Computed values

orthorhombic potassium vanadium oxide KVO2 (space group #61)
functional: r2SCAN+U
formation energy: -2.16 eV atom⁻¹